Computed values

Crystal; Space group; System; Functional; Remark; Result
Mg2AgGaS4; I-42m; -; DFT (PBEsol); without LO-TO splitting; maximum zone-center phonon frequency (no LO-TO splitting) 354 cm^-1
MgAl2O4 (magnesium aluminum oxide); Cmcm; antimony substitutional on aluminum, substitution level 1/12; PET-OMat-S (machine-learned potential); -; energy of substitution 7.24 eV
Ti3NbFe2; P4/mmm; (110) facet, 6.2 Å slab; hybrid DFT (HSE06); -; computed band gap E_g 0.00 eV
In2AlPAs2; I-4m2; (100) surface, 8.3 Å film; DFT (PBEsol); -; surface energy per unit area 0.67 J/m^2